Calculated properties

Nb2Cr2C3 (C2/m), (001) surface, ending in Cr over C by DFT (r2SCAN) => out-of-plane displacement of outer chromium atoms (positive away from the slab centre) 0.01 Å
(1 0 1)-oriented Ca4BiSbO surface (I4mm), terminated by CaO over Ca, from the bulk band edges by r²SCAN+rVV10 => EA 1.26 eV
ICl3 (iodine trichloride) (P2_1/c), Cl vacancy defect, 4e (0.29, 0.08, 0.32), μi from equilibrium with the host's decomposition phases by r²SCAN+rVV10 with HSE06 band edges => formation energy E_f of the defect with charge +1 for a Fermi level at the top of the valence band 0.26 eV, formation energy E_f of the defect with charge 0 for a Fermi level at the top of the valence band 1.06 eV, formation energy E_f of the defect with charge -1 for a Fermi level at the top of the valence band 2.63 eV
Na14Mg2Te9 (P-3), interstitial H by r²SCAN+rVV10 with HSE06 band edges => (+/−) level relative to the valence band maximum 1.68 eV, (+/−) level's depth below the conduction band minimum 1.35 eV
BaNi2 (P21/m) by r²SCAN+rVV10 => nearest-neighbour Ni–Ni distance 2.30 Å, Ba–Ni nearest-neighbor distance 2.88 Å
(10-10)-oriented ScOsGe surface (P-62m), terminated by Sc over Ge by DFT (r2SCAN) => specific surface energy 2.26 J m-2
Lu3Ga5O12 (Ia-3d), F on O's site by hybrid DFT (HSE06) (remark: further charges may be stable) => (+/0) level relative to the valence band maximum 5.18 eV, (+/0) level's depth below the conduction band minimum 0.03 eV
ScTiSbO6 (P-31c), Sb on Ti's site by r²SCAN with HSE06 band edges (remark: further charges may be stable) => PL FWHM (300 K, hole capture, initial charge 0) 0.63 eV
Pb3ZrTi2O9 (Pmm2), small electron polaron by DFT (r2SCAN) => self-trapping energy EST 0.26 eV, Ec − Et 0.91 eV, energy cost of the lattice distortion 0.65 eV
α-quartz SiO2 (P3221), Al on Si's site next to interstitial H by PBE0 => association energy for Al_{Si}^{0} + H_{i}^{+} -> (Al_{Si}-H_{i})^{+} (> 0 is attractive) 0.63 eV, association energy for Al_{Si}^{-} + H_{i}^{+} -> (Al_{Si}-H_{i})^{0} (> 0 is attractive) 1.78 eV
stibnite antimony trisulfide, Sb vacancy defect, 4c position, (x, y, z) = (0.03, 0.25, 0.17), growth chemical potentials minimizing the defect's E_form by r²SCAN+rVV10 with HSE06 band edges (remark: further charges may be stable) => formation energy E_f of the defect with charge -3 for a Fermi level at the top of the valence band 3.15 eV
cubic Y2O3 (Ia-3), Ca on Y's site next to interstitial H by hybrid DFT (HSE06) => metastable (0/−) level relative to the valence band maximum 5.63 eV, metastable (0/−) level's depth below the conduction band minimum 0.02 eV, metastable (−/2−) level relative to the valence band maximum 2.10 eV, metastable (−/2−) level's depth below the conduction band minimum 3.56 eV
AgCuZnSnTe4 (I-4), substitutional N impurity at the Te site, at the chemical potential limit most favorable to the defect by r²SCAN+rVV10 with HSE06 band edges => formation energy E_f of the defect with charge 0 for a Fermi level at the top of the valence band 3.46 eV, formation energy E_f of the defect with charge -1 for a Fermi level at the top of the valence band 3.52 eV
m-zirconia, complex formed by a substitutional Ge impurity at the Zr site and a substitutional Ga impurity at the Zr site by hybrid DFT (HSE06) (remark: the host may rearrange around Ga_Zr–Ge_Zr(+1)) => (+/0) level relative to the valence band maximum 0.70 eV, (+/0) level's depth below the conduction band minimum 4.51 eV
CaPtF6 (R-3), (01-12) surface, ending in F over 2 F by DFT (r2SCAN) => occupied surface-state level above the bulk VBM 0.33 eV, mean of the two principal surface stresses (tension positive) 0.3 N/m
(10-10)-oriented CaNiAl9 surface (P6_3/mmc), terminated by 2 Ca over Al and, on the other side, terminated by Al over 4 Al by DFT (r2SCAN) => surface energy γ̄ (mean of top and bottom surfaces) 1.03 J m-2, tensile surface stress averaged over both faces and all in-plane directions -0.3 N/m
CaSeO4 (calcium selenate) (Cmce), (1 1 0) surface, terminated by O over O and CaSe, from the bulk band edges by hybrid DFT (HSE06) => ionization energy 9.16 eV
SnTaS2 (P63/mmc), (10-11) surface, ending in half a plane of Sn over S by DFT (r2SCAN) => mean of the two principal surface stresses (tension positive) 0.0 N/m
Pt3Ge2 (Cmcm), (130) surface, ending in Pt over Ge by DFT (r2SCAN) => specific surface energy 1.03 J m-2
TaW7 (Im-3m), (100) surface, ending in 4 W over TaW3 and, on the other side, ending in TaW3 over 4 W by DFT (r2SCAN) => surface energy γ̄ (mean of top and bottom surfaces) 4.37 J m-2, tensile surface stress averaged over both faces and all in-plane directions 3.3 N/m
(0 1 0)-oriented ordered Hg0.5Zn0.5Te surface (Pmc2_1), terminated by HgTe over Zn by r²SCAN+rVV10 => out-of-plane displacement of outer tellurium atoms (positive away from the slab centre) 0.24 Å, out-of-plane displacement of outer mercury atoms (positive away from the slab centre) -0.64 Å
MgZn2O3 (Imm2), substitutional N impurity at the O site, crystallographic site 4d, (x, y, z) = (0, 0.17, 0.75) by r²SCAN with HSE06 band edges => (+/0) level relative to the valence band maximum 0.80 eV, (+/0) level's depth below the conduction band minimum 2.41 eV, (0/−) level relative to the valence band maximum 2.14 eV, (0/−) level's depth below the conduction band minimum 1.07 eV
HgP2 (Pna21), Hg vacancy, in the growth that favours it most by r²SCAN with HSE06 band edges (remark: further charges may be stable) => formation energy with the Fermi level at midgap 0.93 eV
(1 1 0)-oriented ordered CdSn0.5Si0.5As2 surface (I-4), terminated by As over CdSn, from the bulk band edges by hybrid DFT (HSE06) => EA 4.33 eV